Relaxed structures from a DFT study of these cases:
- tetrakis(dimethylamido)hafnium adsorbed on a full inhibitor layer of pyridine (bound by pyridine → C5H4N* + ½ H2; 4.2 per nm²) on bare Pt(111)
- the reaction [C5H4N]* + Hf(NMe2)4 → NMe2* + [C5H4N]Hf(NMe2)3* (Hf(NMe2)4 = tetrakis(dimethylamido)hafnium) at a full inhibitor layer of pyridine (bound by pyridine → C5H4N* + ½ H2; 4.2 per nm²) on bare Pt(111)
- the reaction Hf(NMe2)4 → Hf(NMe2)3* + NMe2* (Hf(NMe2)4 = tetrakis(dimethylamido)hafnium) at a full inhibitor layer of pyridine (bound by pyridine → C5H4N* + ½ H2; 4.2 per nm²) on bare Pt(111)
- the reaction Hf(NMe2)4 → C8H23HfN4* + H* (by C-H scission; Hf(NMe2)4 = tetrakis(dimethylamido)hafnium) at a full inhibitor layer of pyridine (bound by pyridine → C5H4N* + ½ H2; 4.2 per nm²) on bare Pt(111)
- tetrakis(dimethylamido)hafnium adsorbed on a full inhibitor layer of pyridine (bound by pyridine → C5H4N* + ½ H2; 4.2 per nm²), less one molecule per cell, on bare Pt(111)
- the reaction Hf(NMe2)4 → C8H23HfN4* + H* (by C-H scission; Hf(NMe2)4 = tetrakis(dimethylamido)hafnium) at a full inhibitor layer of pyridine (bound by pyridine → C5H4N* + ½ H2; 4.2 per nm²), less one molecule per cell, on bare Pt(111)
- the reaction Hf(NMe2)4 → Hf(NMe2)3* + NMe2* (Hf(NMe2)4 = tetrakis(dimethylamido)hafnium) at a full inhibitor layer of pyridine (bound by pyridine → C5H4N* + ½ H2; 4.2 per nm²), less one molecule per cell, on bare Pt(111)

They can include metastable forms and reference structures, such as a clean host or a free molecule. Learned potentials proposed many of the starting structures, and made any amorphous part.

A slab (C38H48HfN10Pt100), relaxed in r2SCAN+rVV10 with the first 50 atoms held:
197
Lattice="13.878 0 0 -6.939 12.0187 0 0 0 30" pbc="T T F"
Pt 0 1.602 6
Pt 2.776 1.602 6
Pt 5.551 1.602 6
Pt 8.327 1.602 6
Pt 11.102 1.602 6
Pt -1.388 4.006 6
Pt 1.388 4.006 6
Pt 4.163 4.006 6
Pt 6.939 4.006 6
Pt 9.715 4.006 6
Pt -2.776 6.41 6
Pt 0 6.41 6
Pt 2.776 6.41 6
Pt 5.551 6.41 6
Pt 8.327 6.41 6
Pt -4.163 8.814 6
Pt -1.388 8.814 6
Pt 1.388 8.814 6
Pt 4.163 8.814 6
Pt 6.939 8.814 6
Pt -5.551 11.217 6
Pt -2.776 11.217 6
Pt 0 11.217 6
Pt 2.776 11.217 6
Pt 5.551 11.217 6
Pt 1.388 0.801 8.266
Pt 4.163 0.801 8.266
Pt 6.939 0.801 8.266
Pt 9.715 0.801 8.266
Pt 12.49 0.801 8.266
Pt 0 3.205 8.266
Pt 2.776 3.205 8.266
Pt 5.551 3.205 8.266
Pt 8.327 3.205 8.266
Pt 11.102 3.205 8.266
Pt -1.388 5.609 8.266
Pt 1.388 5.609 8.266
Pt 4.163 5.609 8.266
Pt 6.939 5.609 8.266
Pt 9.715 5.609 8.266
Pt -2.776 8.012 8.266
Pt 0 8.012 8.266
Pt 2.776 8.012 8.266
Pt 5.551 8.012 8.266
Pt 8.327 8.012 8.266
Pt -4.163 10.416 8.266
Pt -1.388 10.416 8.266
Pt 1.388 10.416 8.266
Pt 4.163 10.416 8.266
Pt 6.939 10.416 8.266
Pt 8.326 -0.001 10.492
Pt 4.198 2.397 10.524
Pt 9.715 2.38 10.511
Pt 12.475 2.363 10.516
Pt 0.014 4.839 10.525
Pt 2.821 4.784 10.529
Pt 8.311 4.818 10.517
Pt 11.081 4.811 10.454
Pt 1.403 7.171 10.547
Pt 6.947 7.176 10.517
Pt 2.777 9.54 10.543
Pt -5.502 9.622 10.494
Pt -2.738 9.574 10.527
Pt 0.013 9.571 10.502
Pt 5.555 9.604 10.491
Pt -1.406 11.984 10.524
Pt 4.197 12.004 10.531
Pt 6.94 11.998 10.528
Pt 2.805 0.047 10.571
Pt 1.397 2.448 10.566
Pt 6.987 2.406 10.612
Pt 5.554 4.768 10.581
Pt -1.352 7.155 10.58
Pt 4.24 7.21 10.555
Pt 9.688 7.235 10.599
Pt -1.466 3.941 12.67
Pt 9.708 3.984 12.729
Pt 2.886 6.387 12.698
Pt 6.998 8.805 12.693
Pt 0.028 11.163 12.735
Pt 2.813 11.18 12.712
Pt 5.578 1.481 12.79
Pt 0.019 1.58 12.802
Pt 1.318 4.009 12.817
Pt -2.865 6.319 12.794
Pt -1.38 8.728 12.82
Pt 1.532 8.832 12.817
Pt -5.549 11.212 12.762
Pt 2.776 1.533 12.875
Pt 11.129 1.573 12.869
Pt 6.988 3.797 12.897
Pt 4.195 3.934 12.925
Pt 5.605 6.372 12.949
Pt 8.31 6.411 12.945
Pt -4.156 8.755 12.913
Pt -2.723 11.147 12.919
Pt 5.626 11.194 12.875
Pt 8.363 1.49 12.962
Pt 4.245 8.79 12.954
Pt -0.129 6.349 13.203
C 6.946 5.992 14.512
C -0.434 7.934 14.49
N 0.747 5.003 14.597
C 3.814 3.326 14.748
N 7.08 4.635 14.737
N 0.778 8.62 14.683
C 9.114 1.248 14.754
N 10.449 1.494 14.803
N 3.011 2.231 14.778
C 4.628 9.392 14.776
N -3.948 9.521 14.806
N 5.402 10.508 14.805
C -3.161 10.625 14.75
H -0.983 3.815 14.88
H 2.555 6.063 14.894
C -0.157 4.251 15.455
C 1.711 5.653 15.471
H -2.32 7.508 15.467
H 6.711 7.872 15.531
H -2.637 5.458 15.591
C -1.335 7.939 15.618
C 6.869 6.812 15.675
H 1.853 0.886 15.808
C 1.053 9.335 15.77
H 1.992 9.877 15.756
H 6.634 11.798 15.821
H 4.768 0.109 15.907
H 7.406 0.619 15.883
C 8.457 0.88 15.937
C 11.134 1.487 15.95
C 2.535 1.72 15.917
H 12.189 1.722 15.87
C 7.225 4.101 15.945
H 8.751 8.215 15.87
C -4.516 9.105 15.941
C 5.97 10.949 15.932
C -2.847 11.283 15.946
H 7.349 3.027 15.978
H 0.393 3.457 15.978
C 4.227 3.876 15.967
H 4.823 4.775 15.957
H 1.228 6.484 16.006
H 3.675 7.888 15.969
C 4.305 8.769 15.989
H -0.589 4.913 16.225
H 2.083 4.944 16.212
H 9.658 5.678 16.335
H 10.437 4.09 16.35
C 10.623 5.168 16.442
C -1.067 8.763 16.716
C 0.17 9.426 16.841
C 6.981 6.262 16.935
C 9.161 0.849 17.131
C 10.515 1.179 17.148
C 2.941 2.219 17.142
C 7.186 4.884 17.088
C -4.328 9.8 17.124
C 5.711 10.339 17.147
C -3.46 10.89 17.126
C 3.825 3.296 17.16
C 4.838 9.253 17.174
H -1.869 8.994 17.419
N -2.627 5.481 17.727
H 0.401 10.05 17.694
H 6.911 6.908 17.807
Hf -1.06 6.712 17.984
H -4.842 9.477 18.02
H 6.179 10.718 18.047
H -3.259 11.431 18.045
H 8.656 0.572 18.051
H 11.092 1.171 18.064
H 2.572 1.766 18.053
H 4.166 3.713 18.103
H 7.294 4.42 18.059
H 2.61 6.018 18.131
H 4.603 8.762 18.113
H 1.697 7.51 18.38
H 1.411 3.819 18.523
N 0.571 5.748 18.642
H 10.397 3.83 18.718
C 1.818 6.479 18.739
C 10.488 4.919 18.829
H 9.469 5.327 18.857
H -0.283 3.879 19.032
H -3.541 7.853 19.01
C 0.681 4.387 19.113
N -1.588 7.579 19.736
H -2.906 5.13 19.785
H 2.179 6.528 19.778
C -2.935 8.091 19.888
H -2.95 9.184 20.021
H 1 4.353 20.166
H 0.191 7.362 20.821
H -3.431 7.645 20.763
C -0.815 7.763 20.943
H -0.731 8.827 21.209
H -1.284 7.253 21.799

A slab (C38H48HfN10Pt100), relaxed in r2SCAN+rVV10 with the first 50 atoms held:
197
Lattice="13.878 0 0 -6.939 12.0187 0 0 0 30" pbc="T T F"
Pt 0 1.602 6
Pt 2.776 1.602 6
Pt 5.551 1.602 6
Pt 8.327 1.602 6
Pt 11.102 1.602 6
Pt -1.388 4.006 6
Pt 1.388 4.006 6
Pt 4.163 4.006 6
Pt 6.939 4.006 6
Pt 9.715 4.006 6
Pt -2.776 6.41 6
Pt 0 6.41 6
Pt 2.776 6.41 6
Pt 5.551 6.41 6
Pt 8.327 6.41 6
Pt -4.163 8.814 6
Pt -1.388 8.814 6
Pt 1.388 8.814 6
Pt 4.163 8.814 6
Pt 6.939 8.814 6
Pt -5.551 11.217 6
Pt -2.776 11.217 6
Pt 0 11.217 6
Pt 2.776 11.217 6
Pt 5.551 11.217 6
Pt 1.388 0.801 8.266
Pt 4.163 0.801 8.266
Pt 6.939 0.801 8.266
Pt 9.715 0.801 8.266
Pt 12.49 0.801 8.266
Pt 0 3.205 8.266
Pt 2.776 3.205 8.266
Pt 5.551 3.205 8.266
Pt 8.327 3.205 8.266
Pt 11.102 3.205 8.266
Pt -1.388 5.609 8.266
Pt 1.388 5.609 8.266
Pt 4.163 5.609 8.266
Pt 6.939 5.609 8.266
Pt 9.715 5.609 8.266
Pt -2.776 8.012 8.266
Pt 0 8.012 8.266
Pt 2.776 8.012 8.266
Pt 5.551 8.012 8.266
Pt 8.327 8.012 8.266
Pt -4.163 10.416 8.266
Pt -1.388 10.416 8.266
Pt 1.388 10.416 8.266
Pt 4.163 10.416 8.266
Pt 6.939 10.416 8.266
Pt 11.086 4.804 10.449
Pt 8.32 0 10.49
Pt 4.193 2.403 10.531
Pt 9.711 2.371 10.51
Pt 12.476 2.358 10.511
Pt 0.026 4.834 10.527
Pt 8.302 4.791 10.487
Pt -4.145 7.249 10.533
Pt 1.413 7.175 10.546
Pt 6.934 7.175 10.499
Pt 2.779 9.54 10.548
Pt -5.504 9.615 10.493
Pt -2.723 9.593 10.532
Pt 0.019 9.583 10.502
Pt 5.552 9.599 10.495
Pt -1.413 11.994 10.537
Pt 4.196 12.003 10.526
Pt 6.945 11.992 10.523
Pt 2.805 0.043 10.572
Pt 1.401 2.447 10.569
Pt 6.973 2.408 10.632
Pt 2.823 4.784 10.552
Pt 5.539 4.77 10.587
Pt -1.33 7.156 10.569
Pt 4.238 7.208 10.604
Pt -1.464 3.93 12.661
Pt 9.704 3.986 12.724
Pt 2.853 6.392 12.725
Pt 8.367 6.391 12.737
Pt 7.005 8.777 12.706
Pt 0.017 11.174 12.739
Pt 2.807 11.197 12.71
Pt 5.566 1.492 12.806
Pt 0.014 1.566 12.798
Pt 1.311 3.98 12.842
Pt -2.831 6.307 12.777
Pt -1.39 8.719 12.805
Pt 1.532 8.858 12.82
Pt -5.542 11.197 12.764
Pt 5.635 11.191 12.847
Pt 2.775 1.517 12.875
Pt 8.33 1.511 12.948
Pt 11.112 1.577 12.871
Pt 6.972 3.872 12.92
Pt -4.155 8.743 12.876
Pt 4.174 3.92 12.983
Pt 5.613 6.37 12.978
Pt 4.247 8.795 12.989
Pt -2.728 11.127 12.966
Pt -0.076 6.348 13.15
C -0.46 7.889 14.446
N 0.696 5.006 14.607
C 9.072 1.258 14.741
C 6.44 5.951 14.714
N 0.718 8.65 14.671
N 10.4 1.544 14.807
N 3 2.16 14.789
C 3.831 3.238 14.801
H -1.136 3.961 14.85
N 7 4.714 14.777
N -3.943 9.414 14.793
C 4.551 9.517 14.784
C -3.158 10.522 14.781
N 5.364 10.604 14.782
H 2.53 6.004 14.97
C -0.3 4.342 15.45
C 1.67 5.587 15.513
H -2.183 7.071 15.479
C -1.304 7.698 15.604
H 1.812 0.787 15.742
H 8.047 3.272 15.798
H 6.102 7.759 15.812
H 8.771 8.046 15.792
C 0.945 9.313 15.773
H 1.792 9.991 15.763
H 6.554 11.956 15.762
H 7.353 0.639 15.857
C 8.397 0.922 15.925
C 2.494 1.614 15.898
H 12.087 1.936 15.911
C 7.608 4.255 15.875
C 6.504 6.759 15.861
C -4.48 8.92 15.913
C 5.863 11.133 15.902
C 11.041 1.66 15.973
H 0.173 3.501 15.978
H 3.446 8.173 16.031
C 4.112 9.027 16.02
C -2.819 11.108 16.006
H -2.161 11.968 16.004
C 4.265 3.701 16.052
H 4.929 4.551 16.103
H 1.193 6.408 16.089
H 2.013 4.826 16.221
H -0.687 5.058 16.185
C -1.064 8.37 16.766
C 0.127 9.186 16.931
C 7.662 5.008 17.034
C 7.097 6.282 17.018
C 9.061 1.007 17.139
C 2.874 2.069 17.149
C -4.237 9.523 17.136
C 5.483 10.653 17.143
C 10.393 1.419 17.173
C 3.804 3.103 17.215
C 4.56 9.612 17.196
C -3.377 10.62 17.177
H 3.069 6.04 17.517
H -1.807 8.353 17.56
H 0.084 10.059 17.58
H -1.894 4.648 17.865
H 8.151 4.603 17.911
H 7.136 6.914 17.901
H 2.469 1.602 18.037
H -4.699 9.124 18.031
H 5.884 11.107 18.04
H 8.537 0.775 18.061
H 10.936 1.519 18.104
H 4.416 6.992 18.135
H 4.199 9.241 18.149
H -3.146 11.099 18.124
H 4.151 3.464 18.177
H -2.272 6.312 18.317
H 0.325 3.733 18.371
C 3.5 6.461 18.426
C -1.709 5.427 18.619
Hf 0.613 7.524 18.564
N -0.295 5.717 18.764
C 0.434 4.517 19.134
H 3.801 5.621 19.07
N 2.562 7.331 19.114
H 1.5 4.723 19.247
H -2.134 5.065 19.568
H 1.176 10.127 19.649
H 0.067 4.105 20.086
N -0.205 8.585 20.057
H -0.453 10.691 20.053
H 4.075 8.384 20.161
C 3.15 7.819 20.348
C 0.304 9.925 20.281
H -1.672 7.262 20.744
H -2.157 8.97 20.765
C -1.319 8.276 20.927
H 2.458 8.464 20.888
H 3.418 6.984 21.012
H 0.617 10.067 21.325
H -1.032 8.352 21.985

A slab (C30H24N6Pt100), relaxed in r2SCAN+rVV10 with the first 50 atoms held:
160
Lattice="13.878 0 0 -6.939 12.0187 0 0 0 25" pbc="T T F"
Pt 0 1.602 6
Pt 2.776 1.602 6
Pt 5.551 1.602 6
Pt 8.327 1.602 6
Pt 11.102 1.602 6
Pt -1.388 4.006 6
Pt 1.388 4.006 6
Pt 4.163 4.006 6
Pt 6.939 4.006 6
Pt 9.715 4.006 6
Pt -2.776 6.41 6
Pt 0 6.41 6
Pt 2.776 6.41 6
Pt 5.551 6.41 6
Pt 8.327 6.41 6
Pt -4.163 8.814 6
Pt -1.388 8.814 6
Pt 1.388 8.814 6
Pt 4.163 8.814 6
Pt 6.939 8.814 6
Pt -5.551 11.217 6
Pt -2.776 11.217 6
Pt 0 11.217 6
Pt 2.776 11.217 6
Pt 5.551 11.217 6
Pt 1.388 0.801 8.266
Pt 4.163 0.801 8.266
Pt 6.939 0.801 8.266
Pt 9.715 0.801 8.266
Pt 12.49 0.801 8.266
Pt 0 3.205 8.266
Pt 2.776 3.205 8.266
Pt 5.551 3.205 8.266
Pt 8.327 3.205 8.266
Pt 11.102 3.205 8.266
Pt -1.388 5.609 8.266
Pt 1.388 5.609 8.266
Pt 4.163 5.609 8.266
Pt 6.939 5.609 8.266
Pt 9.715 5.609 8.266
Pt -2.776 8.012 8.266
Pt 0 8.012 8.266
Pt 2.776 8.012 8.266
Pt 5.551 8.012 8.266
Pt 8.327 8.012 8.266
Pt -4.163 10.416 8.266
Pt -1.388 10.416 8.266
Pt 1.388 10.416 8.266
Pt 4.163 10.416 8.266
Pt 6.939 10.416 8.266
Pt 8.329 0.01 10.495
Pt 1.395 2.394 10.501
Pt 4.194 2.411 10.524
Pt 9.72 2.389 10.52
Pt -2.765 4.803 10.485
Pt 0.021 4.828 10.522
Pt 2.821 4.798 10.519
Pt 8.318 4.795 10.499
Pt -4.143 7.247 10.53
Pt -1.356 7.182 10.503
Pt 1.426 7.185 10.514
Pt 6.941 7.181 10.503
Pt -5.518 9.624 10.506
Pt -2.767 9.641 10.485
Pt 0.04 9.603 10.492
Pt 5.547 9.604 10.505
Pt -1.398 12.011 10.533
Pt 4.184 12.014 10.539
Pt 6.924 12 10.547
Pt 2.806 0.051 10.597
Pt 6.985 2.415 10.627
Pt 12.471 2.385 10.56
Pt 5.546 4.779 10.58
Pt 4.232 7.208 10.624
Pt 2.78 9.548 10.574
Pt 1.369 4.015 12.744
Pt 9.76 4.036 12.739
Pt 8.407 6.408 12.75
Pt -1.377 8.779 12.669
Pt 7.013 8.796 12.711
Pt 2.782 11.185 12.721
Pt 5.58 1.526 12.798
Pt 0.049 1.623 12.812
Pt -1.344 4.02 12.803
Pt -2.737 6.37 12.791
Pt 2.822 6.374 12.773
Pt -5.544 11.211 12.785
Pt 0.02 11.178 12.766
Pt 2.799 1.528 12.888
Pt 8.359 1.529 12.942
Pt 11.166 1.668 12.881
Pt 6.974 3.891 12.91
Pt 4.159 3.976 12.921
Pt 0.025 6.39 12.925
Pt -4.12 8.767 12.869
Pt 1.434 8.804 12.879
Pt 5.623 11.219 12.868
Pt 5.623 6.408 12.956
Pt 4.208 8.798 12.972
Pt -2.73 11.164 12.956
C 9.123 1.257 14.728
C 3.618 3.464 14.742
C 6.467 5.973 14.687
C 0.202 7.107 14.741
N 10.441 1.569 14.791
N 2.985 2.267 14.784
N 6.898 4.69 14.782
N 0.846 8.298 14.776
N -3.732 9.337 14.797
C 4.529 9.483 14.777
C -3.019 10.488 14.773
N 5.32 10.586 14.792
H 6.355 7.847 15.72
H 7.43 0.571 15.847
H 2.005 0.786 15.82
C 6.614 6.803 15.81
H 9.289 7.774 15.827
H 1.447 9.984 15.797
H 6.501 11.923 15.809
C 8.465 0.886 15.91
C 2.497 1.746 15.916
H 12.126 2.009 15.881
H 7.7 3.144 15.873
C 3.769 4.183 15.934
C 7.378 4.175 15.917
H 4.255 5.15 15.906
H -0.833 5.63 15.893
C -0.323 6.585 15.928
C -4.028 8.695 15.933
C 0.943 9.029 15.894
C 5.832 11.079 15.925
C 11.092 1.693 15.952
H 3.499 8.046 15.984
C 4.138 8.92 15.997
C -2.575 11.031 15.983
H -2.002 11.95 15.959
C 7.097 6.282 16.997
C 9.139 0.967 17.12
C 2.633 2.419 17.115
C 3.276 3.657 17.116
C 7.469 4.94 17.065
C -0.213 7.319 17.097
C 0.418 8.563 17.084
C 10.458 1.415 17.151
C -3.617 9.204 17.152
C 4.621 9.451 17.183
C -2.88 10.386 17.171
C 5.505 10.527 17.151
H 7.196 6.926 17.865
H 8.63 0.7 18.04
H 2.236 1.982 18.023
H 3.383 4.216 18.039
H 7.852 4.495 17.974
H -0.636 6.933 18.018
H 0.499 9.169 17.978
H 11.003 1.517 18.08
H -3.864 8.673 18.062
H 4.335 9.004 18.13
H -2.536 10.802 18.113
H 5.926 10.946 18.056

A slab (C38H48HfN10Pt100), relaxed in r2SCAN+rVV10 with the first 50 atoms held:
197
Lattice="13.878 0 0 -6.939 12.0187 0 0 0 30" pbc="T T F"
Pt 0 1.602 6
Pt 2.776 1.602 6
Pt 5.551 1.602 6
Pt 8.327 1.602 6
Pt 11.102 1.602 6
Pt -1.388 4.006 6
Pt 1.388 4.006 6
Pt 4.163 4.006 6
Pt 6.939 4.006 6
Pt 9.715 4.006 6
Pt -2.776 6.41 6
Pt 0 6.41 6
Pt 2.776 6.41 6
Pt 5.551 6.41 6
Pt 8.327 6.41 6
Pt -4.163 8.814 6
Pt -1.388 8.814 6
Pt 1.388 8.814 6
Pt 4.163 8.814 6
Pt 6.939 8.814 6
Pt -5.551 11.217 6
Pt -2.776 11.217 6
Pt 0 11.217 6
Pt 2.776 11.217 6
Pt 5.551 11.217 6
Pt 1.388 0.801 8.266
Pt 4.163 0.801 8.266
Pt 6.939 0.801 8.266
Pt 9.715 0.801 8.266
Pt 12.49 0.801 8.266
Pt 0 3.205 8.266
Pt 2.776 3.205 8.266
Pt 5.551 3.205 8.266
Pt 8.327 3.205 8.266
Pt 11.102 3.205 8.266
Pt -1.388 5.609 8.266
Pt 1.388 5.609 8.266
Pt 4.163 5.609 8.266
Pt 6.939 5.609 8.266
Pt 9.715 5.609 8.266
Pt -2.776 8.012 8.266
Pt 0 8.012 8.266
Pt 2.776 8.012 8.266
Pt 5.551 8.012 8.266
Pt 8.327 8.012 8.266
Pt -4.163 10.416 8.266
Pt -1.388 10.416 8.266
Pt 1.388 10.416 8.266
Pt 4.163 10.416 8.266
Pt 6.939 10.416 8.266
Pt 5.552 0.012 10.48
Pt 8.339 0.015 10.496
Pt 1.375 2.392 10.512
Pt 4.17 2.387 10.53
Pt 9.734 2.384 10.515
Pt -2.761 4.8 10.479
Pt 0.018 4.834 10.514
Pt 2.814 4.795 10.5
Pt 8.315 4.784 10.488
Pt -4.136 7.241 10.499
Pt -1.355 7.194 10.516
Pt 1.415 7.199 10.507
Pt 6.944 7.19 10.49
Pt -2.775 9.639 10.493
Pt 0.03 9.614 10.498
Pt 5.546 9.617 10.51
Pt -5.524 9.655 10.504
Pt 4.208 12.011 10.543
Pt 6.986 2.409 10.641
Pt 12.495 2.367 10.556
Pt 5.547 4.766 10.559
Pt 4.232 7.208 10.598
Pt 2.774 9.559 10.572
Pt 2.734 0.062 10.668
Pt 6.945 11.966 10.702
Pt 1.359 4.028 12.724
Pt 9.754 4.04 12.725
Pt 2.813 6.392 12.734
Pt 8.408 6.4 12.71
Pt -1.386 8.817 12.718
Pt 6.996 8.781 12.683
Pt 2.777 11.197 12.714
Pt 5.554 1.533 12.819
Pt -1.348 4.034 12.797
Pt -2.734 6.374 12.788
Pt -4.09 8.753 12.805
Pt -2.692 11.201 12.807
Pt 0.003 11.195 12.772
Pt 8.362 1.524 12.947
Pt 0.052 1.639 12.87
Pt 11.186 1.684 12.866
Pt 6.977 3.882 12.911
Pt 4.176 3.999 12.866
Pt 0.018 6.409 12.915
Pt 5.625 6.396 12.934
Pt 1.419 8.818 12.883
Pt 4.212 8.789 12.929
Pt 2.784 1.525 12.972
Pt 5.647 11.233 12.961
Pt -5.474 11.131 13.131
C 9.176 1.277 14.718
C 3.461 3.689 14.666
C 6.421 5.964 14.691
C 0.229 7.081 14.743
N 10.459 1.712 14.777
N 2.843 2.491 14.802
N 6.896 4.697 14.773
N 0.834 8.292 14.782
N -4.37 9.142 14.761
C 4.413 9.44 14.757
N 5.073 10.623 14.833
C -5.102 10.277 14.872
H 3.921 5.558 15.607
H -3.428 7.498 15.561
H 5.095 1.539 15.737
C 3.427 4.604 15.73
H 6.23 7.822 15.746
H 12.04 2.471 15.848
H 7.787 3.182 15.836
C 6.535 6.789 15.819
C -4.011 8.38 15.8
H 1.372 9.991 15.813
H 12.73 0.168 15.946
H 7.577 0.43 15.853
C 8.557 0.884 15.912
H 1.708 1.197 15.913
C 11.047 2.043 15.931
C 2.172 2.172 15.916
C 7.422 4.196 15.895
H -0.703 5.538 15.896
C -0.242 6.517 15.933
H 3.45 7.887 15.867
C 3.962 8.839 15.936
C 0.915 9.014 15.907
H -2.251 11.194 15.908
C 5.273 11.238 16.001
C -5.51 10.643 16.156
H -6.125 11.518 16.276
C 5.216 1.641 16.827
C 2.727 4.287 16.88
H 6.296 1.695 17.023
C 2.088 3.053 16.98
C 7.5 4.959 17.045
C 7.057 6.278 16.996
H -0.821 11.185 16.951
C -1.918 11.287 16.956
C 9.174 1.164 17.122
C 10.408 1.814 17.138
H 4.783 2.596 17.13
C -0.131 7.236 17.113
C 0.438 8.509 17.103
C -4.396 8.723 17.082
C 4.168 9.467 17.153
C 4.827 10.692 17.191
C -5.167 9.869 17.255
N 4.604 0.529 17.536
H -2.319 10.437 17.513
H 2.671 5.001 17.695
H 1.538 2.774 17.869
H 7.929 4.528 17.941
H 7.134 6.918 17.868
H -4.102 8.097 17.914
H 0.791 0.644 17.956
H -0.503 6.814 18.041
H 0.507 9.109 18.001
H 8.681 0.899 18.052
H 10.894 2.093 18.065
H 3.806 9.008 18.068
H 4.986 11.226 18.117
H -5.5 10.164 18.244
C 0.615 0.607 19.03
H 6.984 11.707 19.248
H -0.045 1.452 19.292
H 6.025 3.75 19.266
Hf 3.882 0.764 19.424
H 6.424 2.041 19.481
H -3.441 9.949 19.66
N 1.855 0.655 19.755
C 5.888 2.886 19.933
H 3.829 4.571 20.037
H -1.83 9.324 20.033
N 4.486 2.568 20.113
C -2.63 9.989 20.397
N -2.175 11.349 20.582
C 3.746 3.674 20.672
H 2.689 3.419 20.76
H 6.383 3.114 20.889
C 1.607 0.612 21.189
H -3.021 9.555 21.331
H -0.26 10.854 21.335
H 0.975 1.452 21.517
H -5.836 11.7 21.492
C -1.153 11.445 21.594
H 6.099 0.465 21.725
H 4.116 3.951 21.671
H 2.545 0.669 21.754
H -1.505 11.077 22.571
